Simulation summary

Crystal & Symmetry & Case & Functional & Computed smallest direct gap [eV] \\
\hline
CdHfSi$_{2}$O$_{7}$ & C2, No. 5 & -2.4% biaxial strain in the (100) plane & HSE06@PBE & 5.739 \\